Formula; Space group; System; Method; Remark; Result
PtZrSe2Te2; Pm, #6; -; HSE06+D3(BJ); -; density of states within about 0.4 eV of the Fermi energy 0.102 states/eV per atom
Ta8Ni3C; P422; on the lattice of Ta8Si3C; GGA-PBEsol; -; density of states within about 0.4 eV of the Fermi energy 0.860 states/eV per atom
Hf6Nb2VIn3; Cmmm; -; AM05; -; "density of states within about 0.4 eV of the Fermi energy 0.990 states/eV per atom; degree of spin polarisation around EF -9.27 %"
ZnTi3C2 MAX phase; -; -; GGA-PBEsol; -; "density of states within about 0.4 eV of the Fermi energy 0.526 states/eV per atom; GH 100.2 GPa; E_VRH 247.9 GPa; C11 348.9 GPa; C12 91.93 GPa; C13 70.37 GPa"
Sr2Ca2Ru4SiGe3; I4mm; +2.4% biaxial strain in the (001) plane, other dimensions held; rev-vdW-DF2; -; density of states within about 0.4 eV of the Fermi energy 0.408 states/eV per atom
Nb2CSe2; C2/m, #12; -; r²SCAN+D3(BJ); -; density of states within about 0.4 eV of the Fermi energy 0.233 states/eV per atom
In3N2P; P3m1; +2% uniaxial strain along [11-20]; r²SCAN+D4; -; "density of states within about 0.4 eV of the Fermi energy 0.063 states/eV per atom; strain energy 2.469 meV atom⁻¹; uniaxial stress (tension positive) 2.199 GPa"
Rh5Pt; P4/mmm; -; r²SCAN; -; density of states within about 0.4 eV of the Fermi energy 1.393 states/eV per atom
Ta2Nb2Pt; Cm; -; r²SCAN; -; "density of states within about 0.4 eV of the Fermi energy 0.817 states/eV per atom; highest Gamma-point phonon wavenumber of the calculated cell 220.2 cm^-1; excess enthalpy over a mechanical mixture of C2/m Nb4Pt and C2/m Ta4Pt 0.751 meV atom⁻¹"
PdSi2; Fm-3m, #225; -; DFT-LDA; -; density of states within about 0.4 eV of the Fermi energy 0.300 states/eV per atom
MoTa2N3; R32, #155; -; r²SCAN; -; "density of states within about 0.4 eV of the Fermi energy 0.357 states/eV per atom; highest Gamma-point phonon wavenumber of the calculated cell 580.3 cm^-1; excess enthalpy over a mechanical mixture of P-6m2 MoN and P-6m2 TaN -4.277 meV atom⁻¹"
NbWTiO9; P3m1; -; GGA-PBEsol; doubtful: the cell isn't fully relaxed; "density of states within about 0.4 eV of the Fermi energy 0.634 states/eV per atom; degree of spin polarisation around EF -4.01 %; largest atomic spin magnetic moment 0.232 μ_B"
Al3IrMg2; P63/mmc, #194; -; DFT-LDA; -; density of states within about 0.4 eV of the Fermi energy 0.392 states/eV per atom
Pb4Al4Sc3Y; Cm, #8; -; r²SCAN+rVV10; -; density of states within about 0.4 eV of the Fermi energy 0.410 states/eV per atom
FeI4; Cmmm; -; DFT-LDA; -; "density of states within about 0.4 eV of the Fermi energy 1.036 states/eV per atom; largest atomic spin magnetic moment 1.880 μ_B"
CuTi2Zr3; P4/mmm, #123; -; DFT-LDA; -; density of states within about 0.4 eV of the Fermi energy 1.232 states/eV per atom
AuAg2Pt3Ca3Sr3; C2, #5; -; GGA-PBEsol; -; density of states within about 0.4 eV of the Fermi energy 0.408 states/eV per atom
GaAl5Ni2Ru4; I4/mmm, #139; -; GGA-PBEsol; -; "density of states within about 0.4 eV of the Fermi energy 0.585 states/eV per atom; GH 106.8 GPa; E_VRH 272.2 GPa; excess enthalpy over a mechanical mixture of P4/mmm Ru2NiAl3 and P4/mmm Ru2NiGa3 1.653 meV atom⁻¹; Poisson's ratio νH in the Hill approximation 0.275; polycrystalline P-wave velocity 6.612 km/s"
Ga2ZnMgBa; F222, #22; -; r²SCAN; -; density of states within about 0.4 eV of the Fermi energy 0.471 states/eV per atom
C15 Co2Ti; -; -; HSE; -; density of states within about 0.4 eV of the Fermi energy 0.893 states/eV per atom
PtNiMo2Ti8; I4/mmm, #139; (100)-plane biaxial strain: +1.5%; r²SCAN; -; "density of states within about 0.4 eV of the Fermi energy 1.268 states/eV per atom; strain energy 4.225 meV atom⁻¹; average of the two in-plane principal stresses (tension taken as positive) 2.672 GPa"
Ni3Pt6NbSc2; C2/m, #12; -; r²SCAN+rVV10; -; "density of states within about 0.4 eV of the Fermi energy 0.471 states/eV per atom; excess enthalpy over a mechanical mixture of P4/mmm ScPt2Ni and P4/mmm NbPt2Ni -66.29 meV atom⁻¹"
PtCr3N; Pm-3m, #221; -; DFT-LDA; "not the ground state; doubtful"; density of states within about 0.4 eV of the Fermi energy 1.240 states/eV per atom
AlNb2TaB8; P6/mmm, #191; -; GGA-PBEsol; -; "density of states within about 0.4 eV of the Fermi energy 0.239 states/eV per atom; GH 173.1 GPa; E_VRH 424.9 GPa; C11 592.3 GPa; C12 77.25 GPa; C13 146.3 GPa"
Al6InMgBa2; C222, #21; -; BEEF-vdW; -; "density of states within about 0.4 eV of the Fermi energy 0.292 states/eV per atom; excess enthalpy over a mechanical mixture of I-4m2 BaMgAl3 and I-4m2 BaInAl3 -8.278 meV atom⁻¹"
AlIn3N2Sb2; Pm, #6; -; r²SCAN; -; "density of states within about 0.4 eV of the Fermi energy 0.248 states/eV per atom; highest Gamma-point phonon wavenumber of the calculated cell 715.5 cm^-1"
Al2Ga4N4SbP; Cm, #8; (100)-plane biaxial strain: +3%; DFT-LDA; -; density of states within about 0.4 eV of the Fermi energy 0.125 states/eV per atom
RhPtB2; F222, #22; -; MS-B86bl; -; density of states within about 0.4 eV of the Fermi energy 0.486 states/eV per atom
Sn2GeSi9; P3m1, #156; +2.4% axial strain in the [0001] direction; GGA-PBEsol; -; "density of states within about 0.4 eV of the Fermi energy 0.158 states/eV per atom; strain energy 5.907 meV atom⁻¹; uniaxial stress (tension positive) 3.515 GPa"
Ga4Au3Ag3Ca2; Imm2, #44; -; r²SCAN+SOC; -; "density of states within about 0.4 eV of the Fermi energy 0.314 states/eV per atom; excess enthalpy over a mechanical mixture of Cmmm CaAg3Ga2 and Cmmm CaAu3Ga2 -25.87 meV atom⁻¹"
Ba8Sb3As; Amm2, #38; -; rVV10; -; density of states within about 0.4 eV of the Fermi energy 0.698 states/eV per atom
BiAu2Sr2Sb; P-4m2, #115; -; DFT-LDA; -; density of states within about 0.4 eV of the Fermi energy 0.121 states/eV per atom